Computed values

hybrid DFT (HSE06) run on GaSb (R-3m), neutral Sb-site vacancy (VSb), 28-atom simulation cell, Ga-rich chemical potentials (remark: doubtful: it includes the strain energy of another functional's geometry) finished: formation energy E_f = 2.35 eV
DFT (PBEsol) run on CaPtAuAl2 (P4/nmm), neutral Ca antisite on the Au site (CaAu), 30 atoms per supercell, pure elements as reference finished: formation energy E_f = 1.53 eV